formula & system & method & remark & E$_a$ from the adsorbed reactant [eV] \\
\hline
reaction Ir(CH2CHCHCH2)(Cp)* → Ir(Cp)* + CH2CHCHCH2* on Ir(111) precovered with 7.4 O per nm² & periodic surface cell of 1.61 square nanometres & RPBE//rev-vdW-DF2 & DFT didn't follow the whole path; the reactant is unbound in this method, so this means little & 0.99 \\